We ran mBJ on TiO2-II (+1.5% isotropic strain within the (010) plane) and found that its hole mass (harmonic mean over directions) is 2.198 m_e. When unstrained TiO2 (anatase, I41/amd) is measured, the hole mass is 0.8 m_e (298 K).